Calculated properties

With rigid-ion Morse (force field), we obtain for barium strontium titanium oxide (BaSr₂Ti₃O₉) (P3̄m1, No. 164) a transverse speed of sound in a polycrystal of 4.142 km/s and an elastic Debye temperature of 593.7 K.
Calculations on a neutral P-on-Cl antisite (site 3 of 3) in Ca6PBiCl6 (P4/mmm) (28-atom cell, from the pure elements) with DFT-PBE yield a defect formation energy of 4.57 eV.